DFT results

Crystal, System, Theory, Remark, Result
second intermediate in the aqueous cleavage of the Si-C bond of Si(OH)F2-CH2SiH3 (a cluster model of SiC or SiCO) by two HF, "3 further explicit waters, etchant at 1 mol/L, its parts already together, associative path; at this point: adduct", B3LYP-D4/C-PCM, -, Si–C distance to the leaving group 1.897 Å
the transition state of the gas-phase reaction Hf(MeCp)2(CH3)2 + cyclo[NHSiH2NHSiH2] → Hf(NHSiH2NHSiH2CH3)(MeCp)2(CH3), singlet path; second reactant: a molecular model of a silazane ring of two Si; surface modeled: silicon nitride, ωB97X-D3(BJ), -, length of the forming Si–C bond 2.38 Å; Mayer's bond order for the nascent silicon-carbon bond 0.41
the transition state of the gas-phase reaction Hf(CH3O)(MeCp)2(CH3) + cyclo[OSiH2OSiH2OSiH2] → Hf(OSiH2OSiH2OSiH2CH3)(CH3O)(MeCp)2, singlet path; second reactant: a molecular model of a siloxane ring of three Si; surface modeled: silica, ωB97X-D3(BJ), -, length of the forming Si–C bond 2.38 Å; Mayer's bond order for the nascent silicon-carbon bond 0.44
intermediate of the gas-phase reaction RuCp2 + Si(OH)(OSiH3)3 → RuCp(OH) + Si(OSiH3)3(cyclo[CHCHCHCHCH]), "singlet, with both the old and the new bonds; second reactant: a molecular model of a lone silanol; surface modeled: silica", ωB97X-D3(BJ), -, r(Si–C) for the bond made in the reaction 1.89 Å; Si-C Mayer bond order (bond formed by the reaction) 0.95
transition state of the gas-phase protolysis Si(CH3)3(N(CH3)2) + HBr → SiBr(CH3)2(N(CH3)2) + CH4, along the singlet reaction coordinate, ωB97X-D3(BJ), -, r(Si–C) for the bond being broken 2.15 Å; Si–C Mayer BO (bond being broken) 0.60; r(H–Br) for the bond being broken 1.92 Å; H–Br Mayer BO (bond being broken) 0.41; length of the forming Si–Br bond 3.23 Å; Mayer's bond order for the nascent silicon-bromine bond 0.15
intermediate in the aqueous oxidation of the Si-C bond of SiF3-CH2SiH3 (a cluster model of SiC or SiCO) by peracetic acid, "3 further explicit waters, etchant at 1 mol/L, multistep oxidation; at this point: adduct", B3LYP-D4/C-PCM, -, Si–C distance to the leaving group 1.892 Å
reactant complex (RC) for the ligand-exchange reaction Al(CH3)2Cl + SiCl(CH3)3 → Al(CH3)Cl2 + Si(CH3)4 in the gas phase, calculated as a singlet, ωB97X-D3(BJ), -, r(Si–C) for the bond made in the reaction 4.45 Å; Si-C Mayer bond order (bond formed by the reaction) 0.00
transition state of the gas-phase reaction Al(CH3CH(CH3)O)(CH3)2 + Si(NH2)(OSiH3)3 → Al(CH3CH(CH3)O)(CH3)(NH2) + Si(CH3)(OSiH3)3, singlet path; second reactant: a molecular model of an amino group on oxide; surface modeled: silicon oxynitride, ωB97X-D3(BJ), -, length of the forming Si–C bond 2.05 Å; Mayer's bond order for the nascent silicon-carbon bond 0.78
third transition state in the aqueous cleavage of the Si-C bond of Si(OH)2F-CH3 (a cluster model of a low-k organosilicate) by two HF, "3 further explicit waters, etchant at 1 mol/L, its parts already together, associative path; at this point: Si-C breaks and H transfer", B3LYP-D4/C-PCM, -, Si–C distance to the leaving group 2.122 Å; magnitude of the imaginary wavenumber 1478 cm⁻¹
gas-phase ligand exchange SiH(CH3)3 + Si(CH3)3(N(CH3)2) → SiH(CH3)2(N(CH3)2) + Si(CH3)4, -, ωB97X-D3(BJ), -, "reacting Si-C bond length in reactant 1 1.87 Å; Mayer bond order of the reacting Si-C bond in the first reactant 1.11; atomic charge of Si in the first reactant from Hirshfeld population analysis 0.36 e; d(Si–N) of the reacting bond in the second reactant 1.74 Å; Mayer bond index for the Si-N bond that reacts in the second reactant 1.07; q(Si) (Hirshfeld, second reactant) 0.41 e"
transition state of the gas-phase reaction Al(CH3CH(CH3)O)(CH3)2 + SiCl(OSiH3)3 → Al(CH3CH(CH3)O)(CH3)Cl + Si(CH3)(OSiH3)3, singlet path; second reactant: a molecular model of a chloride; surface modeled: silica, ωB97X-D3(BJ), "another of the model's groups binds in the highest saddle, which may lie too low", length of the forming Si–C bond 1.89 Å; Mayer's bond order for the nascent silicon-carbon bond 1.10
the second transition state in the aqueous cleavage of the Si-C bond of Si(OSiH3)2(OH)-CH3 (a cluster model of a low-k organosilicate) by NH2O⁻, "3 further explicit waters, etchant at 1 mol/L, associative path; at this point: Si-C breaks and H transfer", B3LYP-D4/C-PCM, -, Si–C distance to the leaving group 2.355 Å; magnitude of the imaginary wavenumber 1138 cm⁻¹
the first intermediate in the aqueous cleavage of the Si-C bond of Si(OH)2F-CH2SiH3 (a cluster model of SiC or SiCO) by two HF, "3 further explicit waters, etchant at 1 mol/L, its parts already together, associative path; at this point: adduct", B3LYP-D4/C-PCM, -, Si–C distance to the leaving group 1.869 Å
"second transition state in the aqueous cleavage of the Si-C bond of SiF3-CH=CH2 (a cluster model of a low-k film, as made or after a plasma) by HF2⁻", "3 further explicit waters, etchant at 1 mol/L, associative path; at this point: Si-F forms and H transfer", B3LYP-D4/C-PCM, -, Si–C distance to the leaving group 1.877 Å; magnitude of the imaginary wavenumber 180 cm⁻¹; length of the forming Si–F bond 2.260 Å; entering group–reaction centre–leaving group angle 179 degrees
transition structure for gas-phase silyl-group transfer between Ga(CH3)3 and Si2Cl6 to form Ga(SiCl3)(CH3)2 and SiCl3CH3, along the singlet reaction coordinate, ωB97X-D3(BJ), -, length of the forming Si–C bond 2.23 Å; Mayer's bond order for the nascent silicon-carbon bond 0.56
TS for the homogeneous vapor-phase exchange of ligands that converts SiHCl(CH3)2 and BH3 into SiH2ClCH3 and BH2CH3, along the singlet reaction coordinate, ωB97X-D3(BJ), -, r(Si–C) for the bond being broken 2.29 Å; Si–C Mayer BO (bond being broken) 0.38; r(B–H) for the bond being broken 1.25 Å; B–H Mayer BO (bond being broken) 0.49; length of the forming Si–H bond 1.67 Å; Mayer's bond order for the nascent silicon-hydrogen bond 0.44